Computed values

α-Ge3N4, C incorporated on the N sublattice (site 3 of 4), 1 of 16 replaced by LDA → net spin magnetic moment per cell 1 μ_B, max. atomic spin moment m_s 0.801 μ_B
ordered Ge0.5Si0.5O2 (space group Cmmm, #65), neutral vacancy on the Ge sublattice, calculated in a cell of 24 atoms by WC (remark: doubtful: the moment doesn't fit the electron count, so bands are partly filled on this k-mesh) → net spin magnetic moment per cell 3.607 μ_B, max. atomic spin moment m_s 0.589 μ_B
Al3PAsSb (space group Cm), neutral Al vacancy (next to 1 As, 1 P and 2 Sb), 54-atom cell by RPBE+D3 (remark: doubtful: the moment doesn't fit the electron count, so bands are partly filled on this k-mesh) → net spin magnetic moment per cell 0.664 μ_B, max. atomic spin moment m_s 0.077 μ_B
YSi2TaO8 (space group I-4m2, #119), neutral vacancy on the Si sublattice (site 1 of 2), calculated in a cell of 36 atoms by r2SCAN → net spin magnetic moment per cell 4.001 μ_B, max. atomic spin moment m_s 0.696 μ_B
MnS (space group R-3m, #166), neutral vacancy on the Mn sublattice, calculated in a cell of 28 atoms by LAK (remark: doubtful: the moment doesn't fit the electron count, so bands are partly filled on this k-mesh) → net spin magnetic moment per cell 3.398 μ_B, max. atomic spin moment m_s 4.339 μ_B
ordered Mo0.5W0.5Se2 (space group P-3m1, #164), neutral antisite Se on the W sublattice, calculated in a cell of 36 atoms by PBE+D3(BJ) (remark: doubtful) → net spin magnetic moment per cell 0.456 μ_B, max. atomic spin moment m_s 0.104 μ_B
ordered Ge1.5Si1.5N4 (space group Pm, #6), neutral vacancy on the Si sublattice (site 3 of 3), calculated in a cell of 28 atoms by rev-vdW-DF2 → net spin magnetic moment per cell 3.992 μ_B, max. atomic spin moment m_s 0.617 μ_B
ordered Mg0.375Zn0.625O (space group Amm2, #38), neutral vacancy on the Mg sublattice (site 2 of 2), calculated in a cell of 32 atoms by LDA (remark: doubtful: the moment doesn't fit the electron count, so bands are partly filled on this k-mesh) → net spin magnetic moment per cell 1.841 μ_B, max. atomic spin moment m_s 0.326 μ_B
3R-MoSe2, neutral vacancy on the Mo sublattice, calculated in a cell of 36 atoms by rVV10 (remark: doubtful: the moment doesn't fit the electron count, so bands are partly filled on this k-mesh) → net spin magnetic moment per cell 2.109 μ_B, max. atomic spin moment m_s 0.136 μ_B
β-GaSe, Zn incorporated on the Ga sublattice, -0.8% biaxial strain in the (0001) plane, 1/16 doping by PBE+D3(BJ) (remark: doubtful: the moment doesn't fit the electron count, so bands are partly filled on this k-mesh) → net spin magnetic moment per cell 0.555 μ_B, max. atomic spin moment m_s 0.024 μ_B
CsCl-type CoSi (space group Pm-3m), Ru substituting for Co, 1 in 16 by rSCAN (remark: doubtful) → net spin magnetic moment per cell 14.23 μ_B
WV3S4Te4 (space group P3m1), I substituting for Te (site 3 of 4), 6.25% I by HSE06 → net spin magnetic moment per cell 12.56 μ_B, max. atomic spin moment m_s 1.501 μ_B
ordered Mg0.5Zn0.5Te (space group P-4m2, #115), Au incorporated on the Zn sublattice, 1 of 8 replaced by HSEsol (remark: doubtful) → net spin magnetic moment per cell 1 μ_B
GeSi2N4 (space group Cc, #9), C incorporated on the N sublattice (site 4 of 4), 1 of 16 replaced by PBEsol → net spin magnetic moment per cell 1 μ_B, max. atomic spin moment m_s 0.365 μ_B
LiAg2Br3 (space group P2/m, #10), Ni incorporated on the Ag sublattice (site 2 of 3), 1 of 8 replaced by WC (remark: doubtful: the moment doesn't fit the electron count, so bands are partly filled on this k-mesh) → net spin magnetic moment per cell 1.111 μ_B, max. atomic spin moment m_s 0.887 μ_B
Hf3N4 (space group I4_1/amd, #141), Al incorporated on the Hf sublattice (4-fold site), 1 of 12 replaced by LAK → net spin magnetic moment per cell 0.983 μ_B, max. atomic spin moment m_s 0.080 μ_B